DFT results

cubic copper (Cu) (Fm-3m), relaxed using the r2SCAN functional
functional: DFT (PBEsol)
areal ballistic conductance for transport normal to the (001) plane: 1.11 ×10¹⁵ S/m²
areal ballistic conductance for transport normal to the (110) plane: 1.17 ×10¹⁵ S/m²
areal ballistic conductance for transport normal to the (111) plane: 1.11 ×10¹⁵ S/m²

amorphous SiO2 with 4.1 OH per nm², reaction O-H* + AlMe2(OiPr) → O-AlMe(OiPr)* + CH4 (AlMe2(OiPr) = isopropoxodimethylaluminium) at a full inhibitor layer of (dimethylamino)trimethylsilane (bound by SiMe3(NMe2) + H* → SiC3H9* + C2H7N; 2.8 per nm²), 1.45 nm² cell
functional: r2SCAN+rVV10
remark: not checked against measurements; one patch of a glass that a learned potential made; the slab has a lower form
TS energy relative to separated reactants: 0.22 eV
activation barrier from the adsorbed state: 0.89 eV
ΔE_TS = E_TS(with inhibitor) − E_TS(without inhibitor), best site on each surface: 1.44 eV
ΔE, separated reactants → adsorbed products: -2.20 eV
reaction energy including product desorption, relative to the separated reactants: -2.03 eV